{"compound": "InGaZnO4 (amorphous, quench rate = 270 K/ps)", "system": "O atom (bonded to 1 Ga and 3 Zn; 3.16 Å from the defect) at interstitial H (charge -1; as a hydroxyl; nearest metals Zn at 2.4 Å, Zn at 2.5 Å, In at 2.7 Å, In at 2.8 Å and Ga at 3.2 Å)", "method": "DFT (r2SCAN)", "remark": "not checked against measurements; a learned potential made the glass; metals trap two of the electrons, and in HSE06 such forms are almost never as stable as charge +1; without the cell's charged background, about 0.2 eV higher per unit of positive charge; with the core hole its sign may differ", "initial-state oxygen 1s core-electron binding energy minus its mean value in the film without defects [eV]": -0.25, "initial-state contribution to the O 1s binding energy shift, referenced to the same atom with no defect present [eV]": -0.16}